Computed values

Q: What does r2SCAN, for the best-conducting or the mean polarisation give for Heusler Pd2MnSn (remark: above a zero of ε1 at 2.28 eV that is too damped to count)?
A: The lowest plasmon energy (best-conducting or mean polarization) is 12.72 eV.

Q: What does r2SCAN, for the best-conducting or the mean polarisation give for Y3GaO (yttrium gallium oxide) [Pnma, orthorhombic] (wavelength: 555, thickness: 200) (remark: above a zero of ε1 at 0.58 eV that is too damped to count)?
A: The lowest plasmon energy (best-conducting or mean polarization) is 13.13 eV.